DFT results

compound & system & theory & remark & RA_doped − RA_clean [fΩ m²] & ASR (area-specific resistance) [fΩ m²] & average probability of electron reflection [%] & specific Landauer conductance (per unit area) [×10¹⁵ S/m²] \\
\hline
S in the core of the Σ5 (001) CSL twist boundary in bcc Mo & solute in interstitial positions, 1.01 per nm² of boundary area & PBEsol + Landauer transport & the same calculation in r2SCAN missed its lab check on pure metals' clean boundaries; may not be converged & 0.050 & 1.12 & 58.9 & 0.5237 \\
RuAl (CsCl prototype) with Al replaced by Zn at the Σ5 [001](310) STGB & 3.55 at/nm² of solute & r²SCAN + Landauer transport & this method missed its lab check on pure metals' clean boundaries; may not be converged & 0.16 & 2.55 & 76.9 & 0.3017 \\
Ti at a (20$\bar{2}$1)[1$\bar{2}$10] STGB in hcp Ru & on Ru sites, solute coverage 1.39 atoms/nm² & PBEsol + Landauer transport & the same calculation in r2SCAN missed its lab check on pure metals' clean boundaries; may not be converged & 0.092 & 0.564 & 45.7 & 0.8110 \\
Ti at the fcc Cu Σ13(431)[$\bar{1}$11] STGB & on Cu sites, solute coverage 1.02 atoms/nm² & PBEsol + Landauer transport & the same calculation in r2SCAN missed its lab check on pure metals' clean boundaries; may not be converged & 0.136 & 0.276 & 24.2 & 0.8774 \\
C at the Σ7 (321) symmetric tilt boundary with a [$\bar{1}$11] tilt axis in bcc tungsten & solute in interstitial positions, 5.32 per nm² of boundary area & r²SCAN + Landauer transport & this method missed its lab check on pure metals' clean boundaries; the solute changed the boundary's structure; may not be converged & 0.57 & 1.75 & 59.2 & 0.3388 \\
interstitial H at the Σ3 (112)[1-10] symmetric tilt grain boundary in fluorite CoSi2 & 0.96 solute atoms per nm² & PBEsol + Landauer transport & the same calculation in r2SCAN missed its lab check on pure metals' clean boundaries; may not be converged & -0.1 & 1.51 & 55.2 & 0.3661 \\
tungsten on the Ni sublattice at the Σ3 (112)[1$\bar{1}$0] symmetric tilt grain boundary in NiAl with the CsCl structure & 4.98 at/nm² of solute & LAK + Landauer transport & the same calculation in r2SCAN missed its lab check on pure metals' clean boundaries; may not be converged & 0.856 & 1.16 & 54.9 & 0.4721 \\
C54 TiSi$_{2}$ (011) twin boundary with Cl substituting for Si & areal solute density 3.53 atoms/nm², lattice parameters ordered a < b < c & PBEsol + Landauer transport & the same calculation in r2SCAN missed its lab check on pure metals' clean boundaries & 1.32 & 2.10 & 56.2 & 0.2675 \\
Si at the Σ5 (210)[001] symmetric tilt grain boundary in fcc Ir & substituting for Ir, 3.03 solute atoms per nm² & PBEsol+SOC + Landauer transport & the same calculation in r2SCAN missed its lab check on pure metals' clean boundaries; may not be converged & 0.252 & 0.748 & 59.4 & 0.7942 \\
C at the Σ9 (221)[1$\bar{1}$0] symmetric tilt grain boundary in fcc Rh & solute in interstitial positions, 1.15 per nm² of boundary area & r²SCAN + Landauer transport & this method missed its lab check on pure metals' clean boundaries; may not be converged & 0.028 & 0.432 & 49.4 & 1.143 \\
Mo-site Zn in the (112)[1$\bar{1}$0] symmetric tilt GB of MoSi$_{2}$ (C11b) & 1.22 at/nm² of solute & r²SCAN + Landauer transport & this method missed its lab check on pure metals' clean boundaries; may not be converged; sensitive to the cell, as the crystal has few channels & -2.1 & 12.8 & 62.4 & 0.04879 \\
L12 Al$_{3}$Sc Σ5 (310)[001] symmetric tilt boundary with P replacing Al & 0.95 at/nm² of solute & PBEsol + Landauer transport & the same calculation in r2SCAN missed its lab check on pure metals' clean boundaries; may not be converged & 0.23 & 1.99 & 53.6 & 0.2696 \\